First-principles data

Meep, on r2SCAN with the gap of HSE06 gives orthorhombic AsO₆SbW [Amm2] a WGP extinction ratio at λ = 248 nm of 10.0 dB and a wire-grid pass-axis transmission (248 nm) of 69 %.
Meep, on r2SCAN with the gap of VASP's r2SCAN predicts that monoclinic BiO₆RhSr₂ [C2/m] (gap: own, wavelength: 248, period: 100, width: 30, height: 150) has a WGP extinction ratio at λ = 248 nm of 16.1 dB and a wire-grid pass-axis transmission (248 nm) of 47 %.
Meep, on r2SCAN+rVV10 gives rhombohedral AsSb₂Te [R3̄m] a WGP extinction ratio at λ = 248 nm of 5.5 dB and a wire-grid pass-axis transmission (248 nm) of 34 %.
Meep, on r2SCAN+rVV10 predicts that orthorhombic Sb₂TeY₃ [Immm] has a WGP extinction ratio at λ = 248 nm of 32.8 dB and a wire-grid pass-axis transmission (248 nm) of 45 %.
Meep, on r2SCAN with the gap of HSE06 gives monoclinic BiMoO₆Sb [C2] a WGP extinction ratio at λ = 248 nm of 14.8 dB and a wire-grid pass-axis transmission (248 nm) of 56 %.
Meep, on r2SCAN+U with the gap of HSE06 predicts that monoclinic KNi₃O₁₁P₃ [P2₁/c] has a WGP extinction ratio at λ = 248 nm of 0.1 dB and a wire-grid pass-axis transmission (248 nm) of 99 %.
Meep, on r2SCAN+U with the gap of HSE06 gives pyrochlore Lu₂O₇V₂ a WGP extinction ratio at λ = 248 nm of 17.7 dB and a wire-grid pass-axis transmission (248 nm) of 56 %.
Meep, on r2SCAN with the gap of HSE06 predicts that Sr4BiO7 [P21] has a WGP extinction ratio at λ = 248 nm of 8.6 dB and a wire-grid pass-axis transmission (248 nm) of 69 %.